Calculated properties

We ran r2SCAN with HSE06 band edges on an oxygen vacancy defect (VO) in K$_4$Na$_2$Si$_6$O$_{15}$ (C2/c) (8f site at (0.14, 0.11, 0.62)) (remark: further charges may be stable) and found that its photoluminescence linewidth at 300 K for recombination of a conduction-band electron with the defect in charge state +1 is 0.84 eV.
We ran DFT-HSE06 on the (310) surface of Mg2CdTeSe2 (Cmc21) (ending in MgCdTeSe over MgSe, from the bulk band edges) and found that its E$_{vac}$ − E$_{VBM}$ is 6.5 eV.
We ran DFT-r2SCAN on a (110) slab of chalcopyrite ZGP (terminated by ZnGeP$_2$ over ZnGeP$_2$) and found that its energy separation of unfilled surface states below the conduction-band bottom is 0.67 eV and its mean in-plane tensile surface stress is 0.7 N/m.
When the (10-11) surface of Y2BiSb (R-3m) (ending in half a plane of Bi over Y) is calculated with r2SCAN+rVV10, the surface relaxation Δz of the outer Bi atoms (relative to the slab center, outward positive) is 0.11 Å.
When interstitial H in wurtzite BeTe (P63mc) (in the growth that favours it most) is calculated with r2SCAN with HSE06 band edges, the defect formation energy of the +1 charge state for E$_F$ at the valence band edge is 1.68 eV, the defect formation energy of the 0 charge state for E$_F$ at the valence band edge is 2.70 eV and the defect formation energy of the -1 charge state for E$_F$ at the valence band edge is 3.02 eV.
When a (010) slab of kyanite-type Al$_2$GeO$_5$ (P$\bar{1}$) (terminated by Al$_2$O$_4$ over AlGe$_2$O$_4$, from the bulk band edges) is calculated with DFT-r2SCAN, the E$_{vac}$ − E$_{VBM}$ is 7.4 eV.
We ran r2SCAN+rVV10 with HSE06 band edges on Ac vacancy in AcCl3 (P63/m) (in the growth that favours it most) (remark: further charges may be stable) and found that its defect formation energy of the +3 charge state for E$_F$ at the valence band edge is 3.63 eV, its defect formation energy of the +2 charge state for E$_F$ at the valence band edge is 4.04 eV, its defect formation energy of the +1 charge state for E$_F$ at the valence band edge is 4.57 eV, its defect formation energy of the 0 charge state for E$_F$ at the valence band edge is 5.99 eV, its defect formation energy of the -1 charge state for E$_F$ at the valence band edge is 7.29 eV and its defect formation energy of the -2 charge state for E$_F$ at the valence band edge is 8.69 eV.
When a (11$\bar{2}$1) slab of YRh$_3$B$_2$ (P6/mmm) (terminated by Rh over YRh$_2$B$_2$ and, on the other side, terminated by YRh$_2$B$_2$ over Rh) is calculated with DFT-r2SCAN, the surface energy averaged over both terminations is 1.92 J/m² and the mean surface stress (f$_{xx}$ + f$_{yy}$)/2 (tension positive) is 2.4 N/m.
We ran DFT-HSE06 on a (40$\bar{1}$) slab of BaTe$_2$F$_{10}$ (C2/c) (terminated by F (out of 3 F) over TeF (out of TeF$_2$), F (out of TeF$_2$), 2 F (out of 3 F) and Ba, from the bulk band edges) and found that its E$_{vac}$ − E$_{VBM}$ is 8.2 eV.
When a lithium dopant on a zinc site (LiZn) in HgZnS$_2$ (P$\bar{4}$m2) (Δμ at the growth limit of lowest defect ΔH$_f$) is calculated with r2SCAN with HSE06 band edges (remark: further charges may be stable), the defect formation energy of the +1 charge state for E$_F$ at the valence band edge is 0.80 eV and the defect formation energy of the -1 charge state for E$_F$ at the valence band edge is 0.95 eV.
We ran DFT-r2SCAN on a (001) slab of Fe$_5$Ga (Cmmm) (terminated by half a plane of Fe over Fe$_2$Ga) and found that its surface energy per unit area is 2.3 J/m².
When Hf$_2$TiN$_2$ (C2/m) is calculated with DFT-r2SCAN, the DOS(E$_F$) (with SOC) is 0.37 per eV per atom and the E$_{coh}$ (SOC) is 6.87 eV per atom.